DFT results

crystal	symmetry	system	method	remark	result
InGaZnO4	P2/m	S on O's site, Ga and Zn ordered in rows, charge +3, spin 1/2, on the O site with 3 In and 1 Zn at a mean 2.12 Å, about C1 symmetry	HSE	this charge is never the stable one	net spin on all the Ga atoms 0.00 electrons; net spin on all the In atoms 0.01 electrons; net spin on all the O atoms 0.46 electrons; net spin on all the S atoms 0.48 electrons; net spin on all the Zn atoms 0.04 electrons
wurtzite GaN	P63mc	Sb on N's site, charge +2, spin 1, about C1 symmetry	r2SCAN on HSE06 geometries	the ground state is unsure	net spin on all the Ga atoms 0.28 electrons; net spin on all the N atoms 0.95 electrons; net spin on all the Sb atoms 0.77 electrons
beta-Ga2O3	C2/m, #12	N incorporated on the O sublattice neighboring an O-site vacancy, q = 0, S = 1/2, at the O site with 3 Ga neighbors (avg. 1.91 Å) and the O site with 4 Ga neighbors (avg. 2.01 Å), approximately Cs symmetry	r2SCAN on HSE06 geometries	this charge is never the stable one	net spin on all the Ga atoms 0.63 electrons; net spin on all the N atoms 0.03 electrons; net spin on all the O atoms 0.34 electrons